formula & symmetry & case & method & result \\
\hline
C10H8Br2Fe & P2_1, monoclinic & Fe-57 Mossbauer data & r2SCAN+rVV10 & isomer shift against α-iron (Fe) 0.41 mm/s; quadrupole splitting (Fe) 2.03 mm/s; field gradient Vzz (Fe) 12.2 ×10²¹ V/m²; field gradient's asymmetry (Fe) 0.03 \\
Cs2FeCl5 & P2_1/c, monoclinic & Fe-57 Mossbauer data & r2SCAN+rVV10 & isomer shift against α-iron (Fe) 0.30 mm/s; quadrupole splitting (Fe) -0.17 mm/s; field gradient Vzz (Fe) -0.95 ×10²¹ V/m²; field gradient's asymmetry (Fe) 0.55; spin moment in atomic sphere (Fe) 3.79 μB \\
FeIr4Al5 & P4/mmm & 57Fe Mössbauer spectrum & r2SCAN meta-GGA & isomer shift against α-iron (Fe) 0.28 mm/s; quadrupole splitting (Fe) 0.36 mm/s; field gradient Vzz (Fe) 2.15 ×10²¹ V/m²; field gradient's asymmetry (Fe) 0.00 \\
SrFeCoP2 & I-4m2, tetragonal & Fe-57 Mossbauer data & r2SCAN meta-GGA & isomer shift against α-iron (Fe) 0.15 mm/s; quadrupole splitting (Fe) -0.22 mm/s; field gradient Vzz (Fe) -1.31 ×10²¹ V/m²; field gradient's asymmetry (Fe) 0.00 \\
FeUCl6 & C2/m, monoclinic & Fe-57 Mossbauer data & r2SCAN+rVV10 & isomer shift against α-iron (Fe) 1.00 mm/s; quadrupole splitting (Fe) 2.84 mm/s; field gradient Vzz (Fe) 16.9 ×10²¹ V/m²; field gradient's asymmetry (Fe) 0.25; spin moment in atomic sphere (Fe) 3.58 μB \\